1. α-phase Ga₂O₃ (R-3c) where Mo occupies 1.56% of the Ga sites, dopant density 6.5 × 10²⁰ cm⁻³, periodic array of neutral dopants, at the undoped r2SCAN lattice, no spin-orbit coupling: LAK on r2SCAN geometries (remark: not checked against measurements) CBM weight on Mo 0.3 %, minority-spin CBM minus majority-spin CBM 0.013 eV